Simulation summary

r2SCAN with HSE06 band edges run on Al7BN8 (Cm, No. 8), manganese substitutional on boron, atomically ordered alloy (remark: such peaks were too low in GaN; this method missed its lab check on levels) finished: luminescence peak if a centre of charge 0 captures an electron radiatively = 2.02 eV
r2SCAN on r2SCAN+rVV10 geometries run on clean (010)-oriented NiSi surface (Pnma convention, b shorter than a and c), intact adsorbed CpH, adsorbed at a surface density of 0.89 × 10¹⁴ per cm² (remark: the thin slab distorts; the surface is metastable, as it has a lower form) finished: work function after adsorption = 4.19 eV
optB88-vdW//rev-vdW-DF2 run on reaction MoHCp(CO)3* → MoCp(CO)3* + H* on Mo(110) precovered with 1.7 (Cp) per nm², in-plane cell area 1.75 nm² (remark: the same calculation in rev-vdW-DF2 missed its lab check on clean surfaces' barriers; the clean surface's value is doubtful) finished: change in transition-state energy from the clean surface, with both energies relative to the gas = -0.20 eV
r2SCAN with a full core hole run on a-In–Ga–Zn–O with cation ratio In:Ga:Zn = 1:4:1, O atom (neighbours Ga at 1.91 Å (which has 5 O), Zn at 2.12 Å (4 O), In at 2.12 Å (5 O), In at 2.37 Å (6 O); 2.41 Å from the defect) at an O vacancy (charge +2; the missing O was bonded to 2 Ga and 1 Zn; nearest metals Ga at 1.9 Å, Zn at 2.1 Å, Ga at 2.6 Å, Ga at 3.4 Å and Ga at 3.4 Å), spectrum broadened by 1 eV, photon energies calibrated using the experimental ZnO peak (remark: such values missed their lab check; a learned potential made the glass; includes a lasting rearrangement of the glass) finished: oxygen K-edge XAS onset (0.25 Mb cross-section threshold) = 531.99 eV, centre of gravity of the oxygen K-edge X-ray absorption spectrum over 528–548 eV = 538.42 eV, location of the 1st of 3 maxima in the O K-edge absorption cross-section = 534.8 eV, O K-edge absorption peak energy (2nd of 3 peaks) = 538.6 eV, photon energy at the 3rd of 3 O K-edge absorption maxima = 545.7 eV
r2SCAN on r2SCAN+rVV10 geometries run on MgO(100) (clean surface), adsorbed product of the step TiCl4 → TiCl3* + Cl*, adsorbed at a surface density of 0.71 × 10¹⁴ per cm² (remark: the product may have lower forms) finished: vacuum level with the adsorbate relative to that of the adsorbate-free surface = 1.92 eV
r2SCAN on HSE06 geometries run on rutile O2Sn, aluminum substitutional on tin next to a gallium substitutional on tin, charge -1, spin 1/2, about Cs symmetry, nucleus: O with 1 Al at 2.09 Å, 1 Sn at 2.19 Å and 1 Ga at 2.23 Å, with the most spin finished: ¹⁷O nuclear quadrupole coupling e²Qq/h = -11.7 MHz, net unpaired spin inside the atomic Voronoi polyhedron = 0.819 electrons
r2SCAN run on amorphous In-Zn oxide (In:Zn = 1:1), 36 Zn atoms, defect-free, quenched sample 5 (remark: not checked against measurements; a learned potential made the glass) finished: initial-state Zn 1s core-level shift (CLS) from the mean binding energy of all Zn sites, averaged over the 29 with 4 O nearest neighbours = 0.00 eV, initial-state Zn 1s core-level shift (CLS) from the mean binding energy of all Zn sites, averaged over the 6 with 5 O nearest neighbours = -0.08 eV
CCSD(T)//ωB97X-D3(BJ) run on gas-phase ion-pair formation e⁻ + GaBr3(NCMe) → GaBr3⁻ + MeCN⁺ + e⁻, NCMe: acetonitrile (remark: not checked against measurements) finished: 0 K thermochemical threshold energy = 11.00 eV
DD-PBE0 on HSE06 geometries run on AlN, calcium substitutional on aluminum next to an oxygen substitutional on nitrogen, charge +1, spin 1/2, about C1 symmetry, nucleus: Al with 4 N at 1.86 to 1.94 Å, 1.94 Å from the atom with the most spin finished: aluminum-27 nuclear quadrupole coupling eQV_zz/h = 9.25 MHz, net unpaired spin inside the atomic Voronoi polyhedron = -0.001 electrons
LAK on r2SCAN geometries run on a-InZnO (In:Zn = 2:1), O atom (bonded to 3 In and 1 Zn at 2.04 to 2.36 Å), defect-free, melt-quenched sample 8 (remark: such values missed their lab check; a learned potential made the glass) finished: C_Q(¹⁷O) = 2.84 MHz
r2SCAN run on O2Si (P4_12_12, No. 92), low cristobalite, [110] uniaxial tensile loading, transverse and shear stresses relaxed (remark: the structure may change to another form before the highest stress; past the first instability in r2SCAN) finished: transverse strain perpendicular to the loading direction and to [001] at 22.5% tensile strain = -1.1 %, transverse strain perpendicular to the loading direction and to [001] at 25% tensile strain = -2.0 %, transverse strain perpendicular to the loading direction and to [001] at 27.5% tensile strain = -2.8 %, transverse strain perpendicular to the loading direction and to [001] at 30% tensile strain = -3.5 %, transverse strain perpendicular to the loading direction and to [001] at 32.5% tensile strain = -4.2 %, transverse strain perpendicular to the loading direction and to [001] at 35% tensile strain = -4.8 %
PBEsol at r2SCAN's lattice run on InP, silicon substitutional on indium next to a hydrogen interstitial defect, charge 0, C3v symmetry, local vibrational mode: the 2nd highest of 7, a bend or wag of H across its bond to Si, 2-fold degenerate finished: ω_harm (64-site cell, 1 k-point) = 842 cm-1
rev-vdW-DF2 run on (0001)-oriented β-Si3N4 with 6.0 OH and 6.0 NH surface species per nm², band of the antisymmetric Si-C stretch of CH3 bonded to Si (mixed with the rock of CH3 bonded to Si; one mode per cell) at the reacting site after the step O-H* + SiMe3(NMe2) → O-SiMe3* + HNMe2, in-plane cell area of 1.5 nm² (remark: the product may have lower forms) finished: average bond length for the stretching mode = 1.870 Å
HSE06 run on SiO2-covered 4H-SiC(1-100), O atom (bonded to 2 Si at 1.60 to 1.61 Å with an angle of 155°; 5.3 Å from the defect's centre; 6.1 Å into the amorphous SiO2 from the other interface) at an O vacancy (charge +1; spin moment 1 μB; 4.6 Å into the amorphous SiO2 from the interface) in a stack (remark: one small model of the interface; atoms move off their sites) finished: net charge on O from ground-state IAO population analysis = -0.93 e
r2SCAN run on amorphous Ga2O3, O atom (bonded to 3 Ga; 2.74 Å from the defect) (the lower in coupling of 2 such) at interstitial H (charge -1; as H on metal; nearest metals Ga at 1.6 Å, Ga at 1.8 Å, Ga at 2.8 Å, Ga at 2.8 Å and Ga at 3.0 Å) (remark: such values missed their lab check; a learned potential made the glass; usually not the lowest form at this charge; includes a lasting rearrangement of the glass) finished: C_Q(¹⁷O) = 4.82 MHz, asymmetry parameter of the nuclear quadrupole interaction = 0.75
r2SCAN+rVV10 on rescaled r2SCAN geometries run on Si3Ti5 (P6_3/mcm, No. 193), bromine interstitial defect, in 1 bar HBr + 1 bar H2, provided no compound precipitates (remark: not checked against measurements) finished: base-10 logarithm of the solid solubility of bromine at 100 °C in atoms per matrix atom = -7.6, base-10 logarithm of the solid solubility of bromine at 400 °C in atoms per matrix atom = -7.1, base-10 logarithm of the solid solubility of bromine at 800 °C in atoms per matrix atom = -6.7